DFT results

DD-r2SCANH with spin-orbit coupling predicts that Mg2GeSiAs4 [I-4] has a DD-r2SCANH minimum direct gap minus fundamental gap of 0.14 eV. DFT-r2SCAN gives a (230)-oriented monoclinic Mg2GaSbN4 surface [Pc] a surface energy of 1.58 J/m^2. Boltzmann equation in r2SCAN gives Ga2SiTe [I-42d] a proportion of κL due to wave-like phonon tunnelling at 300 K (Boltzmann equation, r2SCAN) of 0.88 %, a κL anisotropy (max/min) at 300 K from the r²SCAN phonon BTE of 1.12, a lowest directional κL at 300 K (r2SCAN, phonon BTE) of 10.92 W/m-K, a r2SCAN BTE mode-averaged phonon linewidth normalized by frequency at 300 K of 0.58 %, a direction-averaged lattice contribution to the thermal conductivity at 300 K from Boltzmann transport theory at the r2SCAN level of 11.82 W/m-K and a direction-averaged κL (r2SCAN, 300 K, 50 nm grains) of 4 W/m-K. G₀W₀@r2SCAN, with spin-orbit coupling where it matters, at 300 K predicts that Li2SrSnO4 [I-42m] has a G0W0 hole density-of-states effective mass of 3.05 m₀. DFT-HSE06 gives monoclinic Mg2HgTe3 [Cc] a calculated VBM–CBM gap of 2.02 eV. r2SCAN+rVV10 gives MgCd4S5 [I-4] a B0 of 62 GPa. r2SCAN+U predicts that monoclinic La2MgMnO6 [P21/c] has a band strength A of the most intense infrared absorption of 957 km/mol per formula unit, a total IR intensity per unit volume of 79.19 km/mol per Å³, a fraction of the total IR intensity in the strongest line of 10 % and an ω_max(Γ) without LO-TO splitting of 712 cm⁻¹. DFT-r2SCAN gives orthorhombic Er4Ni3Ga [Pmm2] a B0 of 83 GPa. DFT-r2SCAN predicts that chalcopyrite CdSiAs2 [I-42d] has a max. principal κL (300 K, BTE, r2SCAN) of 7.91 W/m-K and an increase in κL from natural abundance to isotopically pure at 300 K in r2SCAN of 1.5 %. r2SCAN+rVV10 predicts that orthorhombic AgSbSe [Pnma] has a modulus of rigidity (G) of 9 GPa and a Young's modulus (Y) of 24 GPa. DFT-HSE06 gives monoclinic Nd2C2S [C2/c] a ΔEf of -1.04 eV per atom. HSE06 with spin-orbit coupling predicts that gamma-S3O9 [Pna21] has a calculated VBM–CBM gap of 7.44 eV.